Calculated properties

## hafnium indium telluride (Hf2InTe4) [P2/m]
MACE-MPA-0 (machine-learned potential) results
E_form: -0.71 eV/atom

## intermetallic HfTiCr4 [Pmma]
vdW-DF3-opt2 results
calculated bandgap energy: 0.00 eV

## MAX-phase Ti2GaN, +1.6% [1-100] uniaxial strain, lateral dimensions fixed
MS1 results
electronic DOS in a window of about ±0.2 eV centered on the Fermi energy: 0.405 states/eV per atom

## zinc(II) selenide [P63mc]
DFT-PBEsol results
remark: doubtful
static k value: 10.2
experiment: ZnSe (F-43m): static permittivity 9.2 (300 K)

## intermetallic FeMn [Pmma]
PBEsol+DMFT results
largest screened d-shell local moment in the paramagnetic phase: 0.347 μB
largest instantaneous d-shell magnetic moment: 2.064 μB
m*/m_band: 1.490

## Tl4SiGeS10 [P1]
PET-OMat-S (machine-learned potential) results
cell volume per atom: 30.5 Å3/atom

## C6H12N2S4 [P-1]
rVV10 results
calculated minimum direct band gap: 0.549 eV

## AlBiSe [P21/m]
rev-vdW-DF2 results
E_form: -0.43 eV/atom

## In2ZrC [P63/mmc]
PET-OMAD-S (machine-learned potential) results
remark: doubtful: it relaxed to a cell whose proportions differ from the given one's by over 8%
min. optical phonon freq. at Γ (imag. as negative): 53.43 cm^-1

## beryllium cadmium telluride (BeCd6Te7) [R3]
DFT-r2SCAN results
harmonic average of the effective mass of holes over crystal directions: 0.238 mₑ
GH: 16.53 GPa
E_VRH: 43.93 GPa
second-order elastic constant C11: 68.48 GPa
second-order elastic constant C12: 31.32 GPa

## indium gallium aluminum nitride (InGa4AlN6) [P3], -1.5% [0001] uniaxial strain, lateral dimensions fixed
HSE06+BSE results
reflectivity at 589 nm: 17.95 %
index of refraction at 589 nm: 2.470

## Ta2Mn [I4/mmm]
DFT-PBEsol results
second-order elastic constant C13: 170.9 GPa
second-order elastic constant C33: 366.5 GPa
second-order elastic constant C44: 92.88 GPa
ν_VRH: 0.316
longitudinal sound velocity vl (polycrystalline): 4.969 km/s
speed of sound (shear waves, polycrystal): 2.575 km/s